Simulation summary

Q: What does optB88-vdW//rev-vdW-DF2 give for CH2CH2OH* → CH2CHOH* + H* on Ni(111) (remark: the same calculation in rev-vdW-DF2 missed its lab check)?
A: The ETS − EIS, with the adsorbed reactant as initial state is 0.59 eV.

Q: What does harmonic transition-state theory on rev-vdW-DF2 give for the reaction SiH3SiHSiH3* → SiH3SiH* + SiH3* on Si-terminated IrSi(011) (axes b < a < c) (remark: this method missed its lab check on barriers; an adsorbate has partly split)?
A: The log10(k1/s⁻¹), forward step, T = 200 °C is 7.6, the log10(k1/s⁻¹), forward step, T = 300 °C is 8.4 and the log10(k1/s⁻¹), forward step, T = 400 °C is 9.0.

Q: What does HSE06 hybrid DFT give for C on O's site in monoclinic HfO2 [P21/c] (on the O site with 3 Hf neighbours at a mean 2.08 Å, net spin 1 μB at charge +1 and 0 μB at charge 0, in a metastable form at charge 0) (remark: it has rearranged away from the named sites; one charge is never the lowest (negative U); the carrier changes its orbital on the way; the host also self-traps holes; such barriers missed their lab check, and real ones can be far lower)?
A: The Marcus barrier height for hole trapping at the defect with charge 0 is 0.70 eV.

Q: What does transition-state theory on r²SCAN+rVV10 (no better than guessing on published processes) give for the initial uptake of RuO4 after the inhibitor (dimethylamino)dimethyl(octyl)silane (100 Pa; a full layer wherever it stays) on bare Cu(111) vs. methylated a-SiO2 as a SiOCH model (2.8 nm⁻² Si-CH3, 1.4 nm⁻² OH) (precursor at 10 Pa) (remark: this method missed its lab check on sticking probabilities; first steps on ideal surfaces, not a film's selectivity; one patch of a glass that a learned potential made; the limits are for a further step that takes 1 s or no time; the slab may have a lower form; this approach missed its lab check on selectivity; uptake on Cu(111) may be too high; uptake on SiOCH may be too low)?
A: The lower limit of log10 r_uptake(Cu(111)) − log10 r_uptake(SiOCH) at 350 °C is 7.6 and the upper limit of log10(R_Cu(111)/R_SiOCH) for uptake at 350 °C is 10.5.

Q: What does B2GP-PLYP-D3(BJ)//ωB97X-D3(BJ) give for dissociative ionization of gaseous WO2(NH2)2 to WO2(NH2)⁺ + NH2 + 2e⁻ by electron impact (remark: not checked against measurements)?
A: The minimum energy thermochemically required for the reaction at 0 K is 12.82 eV.

Q: What does HSE06 ΔSCF on r²SCAN+rVV10 geometries give for a surface As atom (bonded to H and 3 Ga; 0.4 Å below the adsorbate-free surface's top heavy atom) beside reacted HCl (split into Cl (on Ga) and H (on As)) on clean GaAs(110) slab (coverage 0.74 per nm²) (remark: its lab check passed, but had no case like this; other products may be lower)?
A: The binding energy offset of the arsenic 3d5/2 photoemission peak from the substrate's own peak is 0.83 eV.

Q: What does scalar-relativistic CCSD(T) give for the isolated neutral Ni–Y diatomic system (lowest electronic state found, relative to the separate atoms) (remark: not checked against measurements)?
A: The pair interaction energy at an interatomic distance of 0.8 Å is 299.1 eV, the pair interaction energy at an interatomic distance of 0.9 Å is 172.9 eV, the pair interaction energy at an interatomic distance of 1.3 Å is 21.50 eV, the pair interaction energy at an interatomic distance of 1.4 Å is 11.78 eV, the pair interaction energy at an interatomic distance of 1.5 Å is 5.813 eV and the pair interaction energy at an interatomic distance of 1.6 Å is 2.198 eV.

Q: What does r²SCAN-D4//ωB97X-D3(BJ) give for the gas-phase reaction Si(CH3)2(N(CH3)2)2 + cyclo[NHSiH2NHSiH2] → Si(CH3)2(N(CH3)2)(cyclo[NSiH2NHSiH2]) + HN(CH3)2 (second reactant: a molecular model of a silazane ring of two Si; surface modeled: silicon nitride) (remark: not checked against measurements; a structure keeps a stray imaginary mode)?
A: The activation enthalpy at 298 K relative to the separated reactants on the singlet surface is 106.4 kJ/mol.

Task: estimate the r2SCAN meta-GGA result for a Zn atom (bonded to 3 O and 1 H; to 4 O without the defect; 1.71 Å from the defect) at an O vacancy holding one H (charge +1; as H on metal; the missing O was bonded to 1 In, 1 Ga and 2 Zn; nearest metals Zn at 1.8 Å, Zn at 2.1 Å, In at 2.5 Å, Ga at 2.9 Å and Zn at 3.4 Å) in amorphous In-Ga-Zn oxide (In:Ga:Zn = 4:2:3) (remark: such values missed their lab check; a learned potential made the glass).
Answer: zinc-67 quadrupolar coupling C_Q 28.3 MHz and quadrupolar asymmetry parameter ηQ 0.27

Q: What does r2SCAN meta-GGA give for a Zn atom (neighbours O at 1.90, 1.96, 1.98 and 2.05 Å; nearest metal Zn at 3.07 Å; 2.46 Å from the defect) at interstitial H (charge +1; as a hydroxyl; nearest metals Zn at 2.5 Å, Zn at 2.5 Å, In at 2.8 Å, Zn at 3.4 Å and In at 3.5 Å) in amorphous InGaZnO4 of low density (5.53 g/cm³) (remark: such values missed their lab check; a learned potential made the glass)?
A: The zinc-67 quadrupolar coupling C_Q is -18.6 MHz and the quadrupolar asymmetry parameter ηQ is 0.18.

Task: estimate the HSE06 on r²SCAN+rVV10 geometries result for BaZrO3 (hexagonal, 4H polytype) (stress-free, space group P31c) (remark: not checked against measurements; the 4H hexagonal cell's phonons weren't tested).
Answer: calculated E_gap 4.79 eV

Task: estimate the scalar-relativistic r²SCAN result for an isolated pair of neutral Mg and Ru atoms (lowest electronic state found, spin-unrestricted).
Answer: mean-square total spin ⟨S²⟩ at a distance of 0.2 Å 2.00, mean-square total spin ⟨S²⟩ at a distance of 0.25 Å 2.00, mean-square total spin ⟨S²⟩ at a distance of 0.3 Å 2.00, mean-square total spin ⟨S²⟩ at a distance of 0.35 Å 0.00, mean-square total spin ⟨S²⟩ at a distance of 0.4 Å 0.00 and mean-square total spin ⟨S²⟩ at a distance of 0.45 Å 0.00